First-principles data

formula  symmetry  system  method  remark  result
α-Al2O3  R-3c  gold interstitial defect (Au(i)), charge 0, spin 1/2, about C1 symmetry  r²SCAN on HSE06 geometries  this charge is never the stable one  integrated spin density summed over all Al sites 0.17 electrons; integrated spin density summed over all Au sites 0.23 electrons; integrated spin density summed over all O sites 0.60 electrons
free monolayer of h-BN  -  one impact of a neutral 5 eV F atom, incident along the normal, on a line that passes 0.71 Å from B at the top and 0.73 Å from N at the top, slab at 0 K, depths below the host's highest atom, negative above it  r²SCAN molecular dynamics  one trajectory, not a mean  depth z of the projectile 1.2 fs into the simulation -2.96 Å; depth z of the projectile 9.6 fs into the simulation -2.33 Å; depth z of the projectile 17.8 fs into the simulation -1.70 Å; depth z of the projectile 27.7 fs into the simulation -1.13 Å; depth z of the projectile 33.8 fs into the simulation -1.11 Å; depth z of the projectile 74.4 fs into the simulation -1.33 Å
dimer-reconstructed Ge(100)-(2×1) surface with each dimer atom capped by one Br  -  etch step (*Ge)2(*GeBr)GeBr + F(g) → (*Ge)2GeBrF + *GeBr• (F• breaking the Ge-Ge dimer bond), 1.28 nm² cell  HSE06-D3(BJ)//r²SCAN+rVV10 with a ωB97M-V cluster correction  r2SCAN+rVV10 missed its lab check on barriers; a barrierless path may exist; any barrier to the etchant's arrival is left out; its electronic state is in doubt; semilocal DFT tends to lower or remove radicals' barriers; the saddle covers only a later part of the step  TS energy relative to separated reactants -2.34 eV
rutile TiO2  -  fluorine–fluorine defect pair (FO–FO), charge +1, spin 1/2, about C1 symmetry, nucleus: Ti with 6 O at 2.01 to 2.04 Å, with the most spin  hybrid DFT (HSE06)  this charge is never the stable one  spin-up minus spin-down electron count in the atom's Voronoi cell 0.715 electrons; atomic s spin population ρs (PAW sphere) 0.006 electrons; net p-electron spin within the atom's projector augmented-wave sphere 0.006 electrons; d-orbital spin population in the atom's PAW sphere 0.696 electrons
TiSi2(131) surface step CH3Br(ad) → CH3(ad) + Br(ad) (Strukturbericht C54, Si/Ti-terminated, cell edges a < b < c)  -  -  harmonic transition-state theory on RPBE//rev-vdW-DF2  -  lg(k_fwd/s⁻¹) at 200 °C 6.3; lg(k_fwd/s⁻¹) at 300 °C 7.5; lg(k_fwd/s⁻¹) at 400 °C 8.3; log10(k_rev/s⁻¹) at 300 °C, per site at unit coverages -6.1; log10 of the reactive sticking coefficient at 300 °C -4.7
Co-for-Mo substitution at the coincidence interface of Si-terminated 3C-SiC(111) on tetragonal MoSi2(110)  -  one solute atom per 0.71 nm², matched at 4:9 surface cells, rotated by 0.1°, SiC strained by -2% and -2.3%  DFT (r2SCAN)  this method missed its lab check; an idealized interface, with no sites tried inside the SiC  solute-induced change in the work of separation per solute atom in the Rice-Wang model, solute on the MoSi2 side after fracture (negative = embrittling) -0.35 eV; W_sep(segregated) − W_sep(clean) per unit area, solute on the MoSi2 fracture surface -0.08 J m⁻²
Si-Si bond of Si(OH)-Si at a corner of an H-terminated ten-atom silicon cluster (a (111) surface model), oxidized by H2O2 in the presence of HF in water  -  3 further explicit waters, etchant at 1 mol/L, its parts already together, multistep oxidation  ωB97M-V/C-PCM//B3LYP-D4  this method missed its lab check; the change with temperature is unreliable  lg(k/s⁻¹) per bond from Eyring theory at 80 °C and c(preassociated etchant) = 1 mol/L -4.6
RhAl intermetallic  Pm-3m  vacancy-assisted silver migration, on Rh's site, paired with a vacancy of Rh  DFT (r2SCAN)  not checked against measurements  solute–vacancy binding energy (positive = attractive) 0.16 eV
Al2O3-covered Si(001)  -  Si atom (bonded to 1 P at 2.29 Å and 3 Si at 2.36 to 2.44 Å; bonded to the added P; 1.7 Å into the Si from the interface) at a Si dangling bond (backed by three Si) with P in place of the Si (charge 0; 0.7 Å into the Si from the interface) in a stack  r²SCAN ΔSCF on HSE06 geometries  atoms' shifts narrowly missed their lab check; one small model of the interface; the frozen core made Si's shifts 12% too large in test molecules  Si 2p CLS vs. the average BE inside defect-free Si 0.48 eV
Co substituting for Cu at the coincidence interface of Al-terminated θ-CuAl2(001) with Ta-terminated WC-type TaN(0001)  -  one solute atom per 1.08 nm², matched at 3:15 surface cells, rotated by 15°, TaN strained by 0.1% and -3.7%  DFT (PBEsol)  not checked against measurements; an idealized interface, with no sites tried inside the TaN  minimum segregation energy over all sites, relative to a substitutional site in bulk CuAl2 (negative if bound) -0.34 eV
cleavage of the Zr–O bond of the zirconium silicate cluster model Zr(OSiH3)2(OH)-OSiH3 by OH⁻ in water  -  3 further explicit waters, etchant at 1 mol/L, hydrolysis  ωB97M-V/SMD//B3LYP-D4  this method missed its lab check; includes the metal's uptake of water; the metal may hold too few waters; forms with a further bridge, which can be much lower, were left out  Gibbs free energy of association of the separated reactants into the reactant complex at 25 °C -68.7 kJ/mol; Gibbs free energy of the product complex relative to the separated reactants at 25 °C -42.2 kJ/mol
Re3 cluster on freestanding monolayer MoS2 with one in 16 top S atoms missing  -  lowest form found, unreacted with the surface  rev-vdW-DF2  the same calculation in r2SCAN+rVV10 missed its lab check; rests on an intact structure that is metastable against reacting with the surface; the flat form isn't level  formation energy per metal atom (reference: bulk metal) 3.15 eV; E_bind per atom, free-atom reference (positive = stable) 4.93 eV
V_O defect in the interface region of a-HfO2 on a-SiO2  -  0.6 Å into the amorphous HfO2 from interface 2, total charge 0, reaction: the O vacancy + H2 → 2 H on its cations  RPBE + transition-state theory with a kT/h prefactor  one path at one site in one model; not checked against measurements  log10(k_forward [s⁻¹]), ZPE included, at 125 °C 9.9; log10(k_forward [s⁻¹]), ZPE included, at 400 °C 11.4; base-10 logarithm of the reverse rate constant (s⁻¹) including zero-point energy at 125 °C -9.0; base-10 logarithm of the reverse rate constant (s⁻¹) including zero-point energy at 400 °C 0.2
otherwise H-covered 4H-SiC(11-20)  -  reaction H(g) + CH3* → CH4(g) (abstraction by a radical) at a surface Si atom, a neighbouring C bears H, 1.07 nm² cell  HSE06-D3(BJ)//r²SCAN+rVV10 with a CCSD(T) cluster correction  r2SCAN+rVV10 missed its lab check on barriers  Ea from the adsorbed state 1.10 eV; transition state energy with respect to the isolated reactants 1.09 eV; reverse reaction barrier relative to the adsorbed product state 2.11 eV; energetic span δE, max(Ej − Ei) with state j after state i, desorption included 1.10 eV
gaseous YCl2(OiPr)  -  name: dichloro(isopropoxo)yttrium  G0W0@ωB97X-D3(BJ)//ωB97X-D3(BJ)  not checked against measurements  IE of occupied level 7, numbered from the top with degenerate levels merged 13.7 eV; IE of occupied level 8, numbered from the top with degenerate levels merged 14.1 eV; IE of occupied level 9, numbered from the top with degenerate levels merged 15.1 eV; IE of occupied level 10, numbered from the top with degenerate levels merged 15.7 eV; IE of occupied level 11, numbered from the top with degenerate levels merged 16.5 eV; IE of occupied level 12, numbered from the top with degenerate levels merged 19.5 eV
NH-terminated TiN(111) (1 ML of NH on the sites of the next N layer)  -  F atom (bonded to C; one of 6 alike) of intact adsorbed hexafluoroacetylacetone (enol), coverage 1.08 per nm²  RPBE ΔSCF on r²SCAN+rVV10 geometries  not checked against measurements; an idealized termination; a bond of the surface opens  core-level F 1s binding-energy shift (relative to F bonded to C in gaseous Hhfac, a mean over 6 such atoms, after adding the adsorbate-free surface's work function) -3.86 eV